- amorphous HfO2 with 6.7 OH per nm², reaction [C4H9S]* + ZrCl4 → Cl* + [C4H9S]ZrCl3 at a full inhibitor layer of butanethiol (bound by BuSH + OH* → C4H9S* + H2O; 3.3 per nm²), less one molecule per cell,, 1.19 nm² cell, gas at 10 Pa: transition-state theory on rev-vdW-DF2//r2SCAN+rVV10 (remark: not checked against measurements; from a constrained structure, not a true saddle; one patch of a glass that a learned potential made; with estimated vibrations) log10 of the rate constant of the reaction from the adsorbed state in s⁻¹ (250 °C) 7.0